| crystal | space group | case | measured | theory | remark | result |
|---|---|---|---|---|---|---|
| Co | Fm-3m | (111) surface, 10.0 Å film | Co (fcc, Fm-3m): work function = 5 eV | HSE06 | - | workfunction 4.6 eV |
| GaTi3 | Pm-3m | (111) surface plane, film 11.5 angstroms in thickness | - | SG4 | - | density of electronic states g(E) within roughly 0.2 eV on either side of the Fermi level 1.456 states/eV per atom |
| NiBaSe2O8 | R-3 | neutral O vacancy (VO) (4-fold site), 36 atoms per supercell, pure elements as reference | - | r2SCAN+rVV10 | - | defect formation enthalpy ΔH_f 1.6 eV |
| Ga2In3P4Sb | R3m | (11-20) surface plane, film 4.1 angstroms in thickness | - | vdW-DF3-opt2 | - | ionization potential 5.5 eV |
| Al4GaBP6 | P1 | neutral antisite Al on the P sublattice (AlP) (site 4 of 6), 24 atoms per supercell, pure elements as reference | - | WC | doubtful: it includes the strain energy of another functional's geometry | defect formation enthalpy ΔH_f 4.0 eV |
| VSe2 | Cmce | free-standing 2D crystal, 2-layer slab | - | LDA | - | density of electronic states g(E) within roughly 0.2 eV on either side of the Fermi level 0.485 states/eV per atom; spin polarisation of the electronic states near the Fermi level -20.66 %; highest spin moment of any atom 0.861 Bohr magnetons |
| CoTi5 | P63/mmc | (10-10) surface plane, film 4.7 angstroms in thickness | - | BEEF-vdW | doubtful: it includes the strain energy of another functional's geometry | surface energy γ 1.9 J/m² |
| Na4Rb2Cs2SeS3 | I4mm | - | - | PBEsol | - | enthalpy of mixing ΔH_mix from the P4mm end members CsRbNa2S2 and CsRbNa2Se2 1.797 meV per atom; directionally averaged hole effective mass (harmonic mean) 1.164 m0 |
| Zr2Sc2O7 | C2/m | (010) surface plane, film 13.3 angstroms in thickness | - | r²SCAN | - | conduction band minimum below the vacuum level 2.6 eV |
| CoFe3Ta2 | R-3m | neutral O interstitial defect (O_i), 24 atoms per supercell, pure elements as reference | - | r²SCAN | - | defect formation enthalpy ΔH_f -1.4 eV |
| Mg2Y3Al | P-3m1 | Cd substituting for Mg, 1 in 12 | - | PBEsol | - | substitution energy -0.5 eV |
| Pt3Sb2 | Ibam | (110) surface plane, film 11.1 angstroms in thickness | - | HSE03 | doubtful: it includes the strain energy of another functional's geometry | surface energy γ 1.4 J/m² |
| LaSeO3F | P-1 | - | - | r²SCAN | - | calculated lowest direct bandgap 4.733 eV |
| Zn2YBaGe2 | P-3m1 | (11-20) surface plane, film 8.5 angstroms in thickness | - | r²SCAN | - | mean NN distance 2.698 Å; geometric slab thickness excluding atomic radii 6.761 Å; smallest interatomic separation 2.412 Å |
| chalcopyrite GaAgSe2 | I-42d | Se-site Br (BrSe), 1 out of 16 | - | PBEsol | - | substitution energy 0.8 eV |
| AlHf3N | Cmcm | Al-site Co (CoAl), 1 out of 6 | - | r²SCAN | - | density of electronic states g(E) within roughly 0.4 eV on either side of the Fermi level 0.513 states/eV per atom |